{"formula": "C14H4N4O2S2", "sg": "P21/c", "xc": "DFT-HSE06", "calculated band gap [eV]": 2.1}
{"formula": "CuGa2AsS2", "sg": "I-4m2, No. 119", "xc": "DFT-HSE06", "calculated band gap [eV]": 1.2}
{"formula": "Fr2AgPbF6", "sg": "Fm-3m", "xc": "DFT-r2SCAN", "calculated band gap [eV]": 0.0}
{"formula": "RbNbS6", "sg": "Cc, No. 9", "xc": "r²SCAN+rVV10", "calculated band gap [eV]": 2.0}
{"formula": "SrAu10Zn2", "sg": "Fmmm, No. 69", "xc": "DFT-r2SCAN", "calculated band gap [eV]": 0.0}
{"formula": "Ba3La2UN6", "sg": "C2/m", "xc": "DFT-HSE06", "calculated band gap [eV]": 1.1}
{"formula": "RuS3O9", "sg": "Cc, No. 9", "xc": "DFT-HSE06", "calculated band gap [eV]": 2.8}
{"formula": "CsSrTiF6", "sg": "Imma, No. 74", "xc": "DFT-HSE06", "calculated band gap [eV]": 3.2}